Q: What does r2SCAN give for Si3O3N2 in Cmc21?
A: The magnetic moment is 0.00 μB per atom.

Task: estimate the r2SCAN+rVV10 result for Y3AsSe3 in Immm, #71.
Answer: magnetic moment 0.00 μB per atom